Crystal  Symmetry  System  Theory  Mean atomic volume [Å^3/atom]
GeSi2P4  P2_1/m, monoclinic  (100) in-plane biaxial strain of +1.2%  PET-OMat-S (machine-learned potential)  22.8
NbW2MoC4  Cmm2  -  GGA-PBE  10.7
K2TaNbO6  Fm-3m, cubic  -  LDA  12.4
Na3Bi2PS6  P-3m1, trigonal  -  GGA-PBE  22.6